Calculated properties

Within TASK, N on O's site near the interface of amorphous HfO2 on amorphous In3GaZn2O8 (6.4 Å into the amorphous In3GaZn2O8 from interface 1) (remark: one site in one model; shallow levels aren't counted; includes a wider rearrangement of the stack; a more oxidized form may be more stable; its depth differs with its charge) is found to have a stable charge with the Fermi level at the VBM of amorphous In3GaZn2O8 of 5 e.